Simulation summary

According to r2SCAN+rVV10, cobalt diperchlorate (R-3) has a Js of 0.25 T.
At the DFT-r2SCAN level, KGdP4O12 (P21) shows a Js of 0.34 T.
At the DFT-r2SCAN level, Y11Mg9Zn4 (Cmmm) shows a Js of 0.018 T and a P(EF) of -2 %.
According to DFT-r2SCAN, Sc5CoZn4 (P4/mmm) has a Js of 0.030 T and a P(EF) of 6 %.